We ran r2SCAN+rVV10 on Co5Mo3 [P4/mmm] and found that its total magnetic moment per atom is 0.6 μ_B/atom.
We ran BEEF-vdW on VNiGe [No. 189] and found that its total magnetic moment per atom is 0.4 μ_B/atom.
We ran LDA on L12 VPd₃ and found that its total magnetic moment per atom is 0.3 μ_B/atom.
We ran r²SCAN on Mn5B2 [C2/c] (+1% uniaxial strain along [010]) and found that its total magnetic moment per atom is 2.2 μ_B/atom.
When Rh5Fe [P4/mmm] is calculated with optB88-vdW (remark: not the ground state), the total magnetic moment per atom is 0.4 μ_B/atom.
We ran GGA-PBEsol on Co3Pd [Pmmn] and found that its total magnetic moment per atom is 1.4 μ_B/atom.
We ran r²SCAN on NiRh₇Pd₂ [No. 5] ((001) in-plane biaxial strain of -0.8%) and found that its total magnetic moment per atom is 0.3 μ_B/atom.
When NiTa₂Cl₁₂ [No. 2] (ε = -3.6% along [100], all other strain components zero) is calculated with HSE06, the total magnetic moment per atom is 0.1 μ_B/atom.